compound & system & functional & remark & Rice-Wang change in the work of separation per solute atom (negative if embrittling) (solute on the NiAl fracture surface) [eV] \\
\hline
Al-site Ru at the coincidence interface of NiAl(110) on O-terminated α-quartz SiO$_{2}$(0001) & solute coverage 1 atom per 1.74 nm², 15:8 coincidence cell, 30° rotation, SiO$_{2}$ strained 2.9% and 0.8% & RPBE & the same calculation in r2SCAN missed its lab check; an idealized interface, with no sites tried inside the SiO2; the partner has distorted; the conductor would break within itself first; the fracture surfaces are metastable; the bare oxygen-rich face may have a lower form & -0.90 \\